Task: estimate the r²SCAN result for MgPtAu (space group Cmcm).
Answer: nearest-neighbour Mg–Pt distance 2.69 Å and minimum Au–Au interatomic distance 2.84 Å